## Hf3SeS5 [R3]
r²SCAN results
hole mass (harmonic mean over directions): 0.755 m_e

## indium aluminum molybdenum oxide (InAlMo2O8) [#164]
r²SCAN results
remark: doubtful
hole mass (harmonic mean over directions): 3.039 m_e

## Sr2HfZrO6 [I4/m]
r²SCAN results
remark: doubtful: two programs disagree under PBEsol
hole mass (harmonic mean over directions): 2.486 m_e

## thallium sodium sulfide (TlNaS) [#129]
rSCAN results
remark: doubtful
hole mass (harmonic mean over directions): 1.513 m_e

## potassium lead zirconium telluride (K2PbZrTe4) [#10]
LMBJ results
hole mass (harmonic mean over directions): 0.387 m_e

## indium lead bromide (In2PbBr6) [#146]
GGA-PBEsol results
hole mass (harmonic mean over directions): 2.266 m_e
shear modulus (Hill average): 4.02 GPa
Young's modulus (Hill average): 10.67 GPa
elastic constant C11: 14.65 GPa
elastic constant C12: 8.92 GPa

## CaGa2SiN4 [#121]
r²SCAN results
hole mass (harmonic mean over directions): 1.034 m_e

## cesium silver yttrium chloride (CsAg2YCl6) [#148]
GGA-PBEsol results
remark: doubtful
hole mass (harmonic mean over directions): 2.989 m_e

## Mg2ZnS2Se [#36]
HSE12 results
hole mass (harmonic mean over directions): 0.632 m_e
shear modulus (Hill average): 22.99 GPa
Young's modulus (Hill average): 61.31 GPa
Poisson's ratio (Hill average): 0.333
longitudinal speed of sound in a polycrystal: 5.430 km/s
transverse speed of sound in a polycrystal: 2.715 km/s

## BaCaBi2O4I2 [#38]
MS1 results
hole mass (harmonic mean over directions): 1.913 m_e

## CsZnP [P63/mmc]
LAK results
hole mass (harmonic mean over directions): 0.254 m_e

## CsTaOBr2Cl2 [C2]
GGA-PBEsol results
remark: doubtful
hole mass (harmonic mean over directions): 1.335 m_e

## Ga2Si2S3O3 [#1]
optB88-vdW results
hole mass (harmonic mean over directions): 1.490 m_e

## zinc cadmium telluride (ZnCd3Te4) [#156]
r2SCAN+D3(BJ)-ATM results
hole mass (harmonic mean over directions): 0.257 m_e

## Ca3Bi2Se6 [R-3m]
r2SCAN+rVV10 results
hole mass (harmonic mean over directions): 0.602 m_e

## Pb7S2SeTe4 [#160]
r²SCAN results
hole mass (harmonic mean over directions): 0.183 m_e

## As2GeO5 [#36]
GGA-PBEsol results
hole mass (harmonic mean over directions): 1.796 m_e

## MgCu2GeSe4 [I-42m]
MVS results
hole mass (harmonic mean over directions): 0.443 m_e

## LuScSe2BrCl [#25]
r²SCAN results
remark: doubtful
hole mass (harmonic mean over directions): 0.611 m_e

## In3Al4SbAs6 [#8]
N12 results
hole mass (harmonic mean over directions): 0.311 m_e

## yttrium scandium indium nitride (YSc2InN4) [#25]
optPBE-vdW results
hole mass (harmonic mean over directions): 0.413 m_e

## Sr4BrCl7 [#6]
GGA-PBEsol results
remark: doubtful
hole mass (harmonic mean over directions): 1.515 m_e

## cesium potassium zinc arsenide (Cs2K2ZnAs2) [#166]
r²SCAN results
hole mass (harmonic mean over directions): 1.723 m_e

## AgAlSiTeSe3 [#1]
TASK results
remark: doubtful
hole mass (harmonic mean over directions): 1.289 m_e